orthorhombic Ga1 In3 Se3 Te1 (space group Pmn21), neutral Se_Ga center, pure-element reservoirs, 32-atom supercell by LDA (remark: doubtful: it includes the strain energy of another functional's geometry) -> formation energy 1.9 eV
hexagonal Pt2 Sn3 (space group P63/mmc), Ag_Pt center, 25% Ag doping by PBEsol -> density of states within about 0.4 eV of the Fermi level 0.346 states/eV per atom
rhombohedral Al2 Bi2 O7 Sr1 (space group R32), Si_Al center, site fraction 1/8 by M05-2X (remark: doubtful) -> net spin moment of the cell 1 μB
cubic Ga2 O1 Sc6 (space group Fm-3m), neutral Sc_Ga center, pure-element reservoirs, 36-atom supercell by PET-MAD-S 1.6 (machine-learned potential) -> formation energy 2.3 eV